When ZnSnO2 in P4mm, tetragonal is calculated with r²SCAN (remark: doubtful), the direction-averaged hole mass m_h (harmonic mean) is 1.105 m₀.
We ran LDA on a 2D sheet of W2S3Se (+1% in-plane biaxial strain) and found that its direction-averaged hole mass m_h (harmonic mean) is 1.736 m₀.
When a 2D sheet of InGaSSe is calculated with GLLB-SC, the direction-averaged hole mass m_h (harmonic mean) is 2.945 m₀.
We ran GGA-PBE on silver(I) tellurite in C2/m, monoclinic (-1% strain applied along the [100] axis) (remark: doubtful) and found that its direction-averaged hole mass m_h (harmonic mean) is 1.304 m₀.
We ran GGA-PBEsol on Li2TaNbO6 in R-3, rhombohedral and found that its direction-averaged hole mass m_h (harmonic mean) is 1.686 m₀, its G_Hill is 99.42 GPa, its aggregate Young's modulus Y (VRH) is 243.9 GPa, its second-order elastic constant C11 is 270.4 GPa and its second-order elastic constant C12 is 51.78 GPa.
When Pb3ZrTi2O9 in P4mm, tetragonal is calculated with GGA-PBE, the direction-averaged hole mass m_h (harmonic mean) is 0.608 m₀.
When Ga6P5As in Cm, monoclinic is calculated with GGA-PBE, the direction-averaged hole mass m_h (harmonic mean) is 0.182 m₀.
When KLuTi2O6 in Amm2 is calculated with GGA-PBE, the direction-averaged hole mass m_h (harmonic mean) is 1.536 m₀.
When ScGa2AlO6 in Cm, monoclinic (P = 5 GPa) is calculated with LDA (remark: doubtful), the direction-averaged hole mass m_h (harmonic mean) is 2.384 m₀.
When CdAgPO4 in Cmcm, orthorhombic (-1% (001) biaxial strain) is calculated with GGA-PBE (remark: doubtful), the direction-averaged hole mass m_h (harmonic mean) is 1.601 m₀.
When SrCaO2 in R-3m (+2.4% uniaxial strain along [0001], other dimensions held) is calculated with r²SCAN, the direction-averaged hole mass m_h (harmonic mean) is 0.913 m₀, the strain energy per atom is 5.364 meV/atom and the uniaxial stress (tension positive) is 4.611 GPa.
When yttrium orthoscandate in P2/m, monoclinic (+1% equibiaxial strain in (001), other strain components zero) is calculated with GGA-PBE, the direction-averaged hole mass m_h (harmonic mean) is 0.928 m₀, the strain energy per atom is 2.056 meV/atom and the average in-plane stress (tensile positive) is 2.881 GPa.
We ran WC on cubic perovskite CaHfO3 in Pm-3m (at 2 GPa) (remark: doubtful) and found that its direction-averaged hole mass m_h (harmonic mean) is 1.264 m₀.
We ran r2SCAN+SOC on BaSrHfSnO6 in Pmmm (remark: doubtful) and found that its direction-averaged hole mass m_h (harmonic mean) is 1.217 m₀.
We ran GGA-PBE on Sr3HfTi2O9 in P4/mmm, tetragonal (P = 8 GPa) (remark: doubtful) and found that its direction-averaged hole mass m_h (harmonic mean) is 1.285 m₀.
We ran r2SCAN+rVV10 on KBiZr2O6 in I-42m, tetragonal (remark: doubtful) and found that its direction-averaged hole mass m_h (harmonic mean) is 2.560 m₀.
When HfSnSi2O8 in I-4, tetragonal is calculated with GGA-PBEsol (remark: doubtful), the direction-averaged hole mass m_h (harmonic mean) is 1.476 m₀.
We ran GGA-PBE on LuYAl2O6 in R32 and found that its direction-averaged hole mass m_h (harmonic mean) is 0.896 m₀.
When Cs3RbPt2Cl12 in P-4m2, tetragonal is calculated with r²SCAN (remark: doubtful), the direction-averaged hole mass m_h (harmonic mean) is 3.367 m₀.
When KHV2O6 in R3, rhombohedral is calculated with vdW-DF-C09 (remark: doubtful), the direction-averaged hole mass m_h (harmonic mean) is 4.029 m₀.
We ran GGA-PBEsol on TiSi2GeO8 in P-1, triclinic (P = 12 GPa) and found that its direction-averaged hole mass m_h (harmonic mean) is 1.406 m₀.
When Ti2Pt2GeSi in R3m, rhombohedral (+2% (11-20) biaxial strain) is calculated with PW91, the direction-averaged hole mass m_h (harmonic mean) is 0.674 m₀.
We ran PBE+D3(BJ) on NaLiB2O4 in I-4, tetragonal (remark: doubtful: the cell isn't fully relaxed) and found that its direction-averaged hole mass m_h (harmonic mean) is 3.291 m₀.
We ran PBE+D3 on InGa3Al2N6 in P3m1, trigonal (+2.25% (0001) biaxial strain) and found that its direction-averaged hole mass m_h (harmonic mean) is 0.720 m₀.